DFT results

Task: estimate the r²SCAN result for Ta$_{4}$NbW$_{11}$Ge$_{4}$Si$_{28}$ in I4mm, tetragonal.
Answer: mean density of states in a window of roughly ±0.4 eV centred on E$_{F}$ 0.219 states/eV per atom

Q: What does vdW-DF3-opt1 give for Ag substituting for Pd (10-fold site) in Pd2GeSi in P4mm (1 in 16)?
A: The mean density of states in a window of roughly ±0.4 eV centred on E$_{F}$ is 0.320 states/eV per atom.

Q: What does HSE06 give for Zr$_{3}$GeN in Cmcm, orthorhombic?
A: The mean density of states in a window of roughly ±0.4 eV centred on E$_{F}$ is 0.349 states/eV per atom.

Q: What does GGA-PBEsol give for Mn$_{3}$NiP$_{4}$ in Pm, monoclinic?
A: The mean density of states in a window of roughly ±0.4 eV centred on E$_{F}$ is 0.533 states/eV per atom.

Q: What does WC give for MoPd$_{12}$ in Im$\bar{3}$, cubic?
A: The mean density of states in a window of roughly ±0.4 eV centred on E$_{F}$ is 1.202 states/eV per atom.

Task: estimate the optPBE-vdW result for FeCo3Ni12 in P4/mmm.
Answer: mean density of states in a window of roughly ±0.4 eV centred on E$_{F}$ 1.305 states/eV per atom, spin polarization P close to the Fermi level -70.80 % and largest local spin magnetic moment μ$_{spin}$ 2.787 μB

Q: What does HSE06 give for Bi$_{Mo}$ (3-fold site) in HfMoCN in P31m, trigonal (1 of 9 replaced)?
A: The mean density of states in a window of roughly ±0.4 eV centred on E$_{F}$ is 0.224 states/eV per atom.

Task: estimate the rev-vdW-DF2 result for Ta$_{5}$V$_{2}$C$_{7}$ in R$\bar{3}$m, rhombohedral.
Answer: mean density of states in a window of roughly ±0.4 eV centred on E$_{F}$ 0.390 states/eV per atom

Q: What does r²SCAN give for La$_{3}$Rh$_{2}$InGa$_{2}$ in Amm2, orthorhombic?
A: The mean density of states in a window of roughly ±0.4 eV centred on E$_{F}$ is 0.771 states/eV per atom and the maximum phonon frequency at Γ (simulation cell) is 185.4 cm^-1.

Q: What does r2SCAN+SOC give for CaPd$_{4}$Au$_{8}$ in C2/m, monoclinic?
A: The mean density of states in a window of roughly ±0.4 eV centred on E$_{F}$ is 0.381 states/eV per atom.

Q: What does r²SCAN give for v$_{Ge}^{0}$ (8-fold site) in Zr$_{5}$Ge$_{4}$ in P6$_{3}$/mcm, hexagonal (calculated in a cell of 36 atoms)?
A: The mean density of states in a window of roughly ±0.4 eV centred on E$_{F}$ is 0.503 states/eV per atom.

Task: estimate the GGA-PBEsol result for CeNi$_{2}$As$_{2}$ in P4/nmm, tetragonal.
Answer: mean density of states in a window of roughly ±0.4 eV centred on E$_{F}$ 2.168 states/eV per atom

Q: What does OFR2 give for Au$_{Nb}$ in 1T-niobium disulfide (1 of 9 replaced)?
A: The mean density of states in a window of roughly ±0.4 eV centred on E$_{F}$ is 0.498 states/eV per atom.

Task: estimate the HSE06 result for Sn$_{Al}$ (8-fold site) in BaGa$_{4}$Al$_{3}$ in P4/mmm, tetragonal (1 of 12 replaced).
Answer: mean density of states in a window of roughly ±0.4 eV centred on E$_{F}$ 0.246 states/eV per atom

Q: What does r2SCAN+SOC give for v$_{N}^{0}$ (next to 4 Hf and 2 Nb) in HfNbN$_{2}$ in Pbcm, orthorhombic (calculated in a cell of 32 atoms)?
A: The mean density of states in a window of roughly ±0.4 eV centred on E$_{F}$ is 0.314 states/eV per atom.

Q: What does HSE06 give for Mg2FeO4 in I41/amd?
A: The mean density of states in a window of roughly ±0.4 eV centred on E$_{F}$ is 0.124 states/eV per atom, the spin polarization P close to the Fermi level is 99.96 % and the largest local spin magnetic moment μ$_{spin}$ is 3.490 μB.